Computed values

At the a mean-field microkinetic model on r2SCAN+rVV10//rev-vdW-DF2 (worse than guessing on published processes) level, thermal ALD of Ru on Ru(0001) from Ru(Me-amd)2(CO)2, then O2, then H2 (doses: 10 Pa for 2 s then 100 Pa for 10 s then 100 Pa for 10 s, with 5 s purges, Me-amd: N,N'-dimethylacetamidinate) (remark: this model missed its lab check; the model has no sink for the precursor's carbon, so any that stays limits growth) shows a low-temperature edge of the ALD window for temperatures scanned from 50 to 400 °C of 225 °C.

At the rev-vdW-DF2 level, MoO(NH)(OH)Cl₂_ads → MoO(OH)Cl₂_ads + NH_ads on Mo₂N(001) (β phase, Mo/N surface termination) (remark: a lower path, on which other bonds change too, may exist; a much lower path may exist) shows a Mo–N distance in the transition state, breaking bond of 2.42 Å, an imaginary frequency of the transition state (magnitude, rigid slab) of 275 cm-1, a total net Bader charge of the adsorbed species in the TS geometry of -1.67 e and a zero-point energy correction to the forward activation energy of -0.08 eV.

According to rev-vdW-DF2, the band of the bend of NH bonded to three Al (the higher in wavenumber of 2 such; 2 modes per cell) at the reacting site before the step N-H* + SiMe3(NMe2) → N-SiMe3* + HNMe2 on AlN(101̄0) passivated with one NH₂ group on every outermost Al and one H atom on every outermost N (simulation cell of 0.9 nm²) has a mean harmonic wavenumber weighted by IR intensity of 977 cm-1.

At the ωB97X-D3(BJ) level, the reactant complex of the gas-phase protolysis Al(CH3CH(CH3)O)(CH3)2 + HCOOH → Al(HCOO)(CH3)2 + CH3CH(CH3)OH (singlet) shows a d(Al–O) for the bond broken by the reaction of 1.75 Å, a Mayer bond order of the Al–O bond broken in the reaction of 0.96, a d(H–O) for the bond broken by the reaction of 0.99 Å, a Mayer bond order of the H–O bond broken in the reaction of 0.88, a separation of the aluminum and oxygen atoms between which the reaction forms a bond of 2.08 Å and a MBO(Al–O) for the bond formed during the reaction of 0.35.

According to PBE0-D3(BJ), the gas-phase reaction Fe(C4H6)(CO)3 → Fe(CO)3 + butadiene (C4H6: butadiene) (remark: not checked against measurements) has a bond-breaking enthalpy at 298 K of 227.3 kJ/mol and a ΔS(298 K, 1 bar) for the reaction of 223 J/(mol K).

According to PBEsol ΔSCF on HSE06 geometries, a Si atom (bonded to 4 O at 1.57 to 1.62 Å; 5.8 Å into the amorphous SiO2 from the interface) in a stack of a-Hf₀.₅Zr₀.₅O₂ on a-SiO₂ (remark: atoms' shifts narrowly missed their lab check; one small model of the interface; the frozen core made Si's shifts 12% too large in test molecules) has a Si 2p BE shift (reference: mean peak position inside the amorphous SiO₂ film) of -0.18 eV, an initial-state Si 2p core-level shift with respect to the average line position inside the a-SiO₂ of -0.19 eV and a ΔBE(Si 2p) from final-state screening (vs. a-SiO₂ interior average) of 0.01 eV.

According to r2SCAN meta-GGA, P on the Si site complexed with C on the Si site in beta-Si₃N₄ (C1-symmetric defect with net charge 0) has a d_min(P–N) at the defect of 1.538 Å, a mean separation of the defect's carbon atom from 3 neighbouring nitrogen atoms of 1.459 Å and a total spin magnetic moment of 1 Bohr magnetons.

According to HSEsol, a Zn-on-Ga antisite complexed with Hf on the In site in InGaZnO₄ (P2/m, monoclinic) (ordered cations, ground-state configuration in each charge state) (remark: not checked against measurements) has an algebraically smallest eigenvalue of Pij, the elastic dipole tensor, in the 0 charge state (positive if the crystal expands) of 0.8 eV, an intermediate eigenvalue of the elastic dipole tensor in charge state 0 (positive for lattice expansion) of 1.9 eV and a highest principal component of the elastic dipole tensor, P_max (charge state 0, positive for expansion of the host) of 2.7 eV.